DFT results

TiSn3S6Se2 (space group R-3m, no. 166), Te atom occupying a Se lattice site, substitution level 1/4 / PBEsol / onset of strong absorption (10 per μm) 0.974 eV / reflectance at 589 nm 33.99 % / refractive index at 589 nm 3.208 / extinction coefficient at 589 nm 1.317 / refractive index at 193 nm 1.673 / extinction coefficient at 193 nm 2.219
Cs2Sr4BiSbO10 (space group C2/m) / evGW0@r2SCAN / onset of strong absorption (10 per μm) 4.766 eV / reflectance at 589 nm 9.088 % / refractive index at 589 nm 1.863 / extinction coefficient at 589 nm 0.000 / refractive index at 193 nm 2.074 / extinction coefficient at 193 nm 0.083
Sc2InF7 (space group Cmmm, no. 65) / PBEsol / onset of strong absorption (10 per μm) 4.393 eV / reflectance at 589 nm 8.670 % / refractive index at 589 nm 1.835 / extinction coefficient at 589 nm 0.000 / refractive index at 193 nm 1.644 / extinction coefficient at 193 nm 0.303
Al4Ga2AsP5 (space group P1) / HSE06 / onset of strong absorption (10 per μm) 3.611 eV / reflectance at 589 nm 25.45 % / refractive index at 589 nm 3.036 / extinction coefficient at 589 nm 0.000 / refractive index at 193 nm 2.020 / extinction coefficient at 193 nm 3.047
RbTl2NbSe4 (space group I-42m, no. 121) / HSE06 / onset of strong absorption (10 per μm) 3.059 eV / reflectance at 589 nm 22.07 % / refractive index at 589 nm 2.772 / extinction coefficient at 589 nm 0.000 / refractive index at 193 nm 1.627 / extinction coefficient at 193 nm 1.845
InAl4As2Sb3 (space group Cm, no. 8) / HSE06 / onset of strong absorption (10 per μm) 2.531 eV / reflectance at 589 nm 32.60 % / refractive index at 589 nm 3.654 / extinction coefficient at 589 nm 0.165 / refractive index at 193 nm 1.092 / extinction coefficient at 193 nm 2.542
chalcopyrite CdGeAs2 / TPSSh / onset of strong absorption (10 per μm) 1.726 eV / reflectance at 589 nm 43.02 % / refractive index at 589 nm 4.090 / extinction coefficient at 589 nm 1.675 / refractive index at 193 nm 1.462 / extinction coefficient at 193 nm 2.457 [lab value: refractive index = 3.4 (single crystal, 298 K, zero-frequency limit, electronic part only)]
BaSi4O9 (space group P-6c2, no. 188) / PBEsol / onset of strong absorption (10 per μm) 6.968 eV / reflectance at 589 nm 7.499 % / refractive index at 589 nm 1.754 / extinction coefficient at 589 nm 0.000 / refractive index at 193 nm 2.078 / extinction coefficient at 193 nm 0.079
CsSr2BiO5 (space group Immm, no. 71) / HSE12 / onset of strong absorption (10 per μm) 4.161 eV / reflectance at 589 nm 10.35 % / refractive index at 589 nm 1.949 / extinction coefficient at 589 nm 0.000 / refractive index at 193 nm 2.186 / extinction coefficient at 193 nm 0.171
KNaCdPbS4 (space group C2) / PBEsol (remark: doubtful: it relaxed to a cell whose proportions differ from the given one's by over 8%) / onset of strong absorption (10 per μm) 1.896 eV / reflectance at 589 nm 29.10 % / refractive index at 589 nm 2.902 / extinction coefficient at 589 nm 1.071 / refractive index at 193 nm 1.893 / extinction coefficient at 193 nm 1.603
La2W3O12 (space group C2/c, no. 15) / PBEsol / onset of strong absorption (10 per μm) 4.044 eV / reflectance at 589 nm 15.22 % / refractive index at 589 nm 2.279 / extinction coefficient at 589 nm 0.000 / refractive index at 193 nm 2.042 / extinction coefficient at 193 nm 1.059
Cs3KTe2Cl8I4 (space group P-4m2, no. 115) / HSE06 / onset of strong absorption (10 per μm) 2.617 eV / reflectance at 589 nm 17.54 % / refractive index at 589 nm 2.441 / extinction coefficient at 589 nm 0.000 / refractive index at 193 nm 1.094 / extinction coefficient at 193 nm 0.998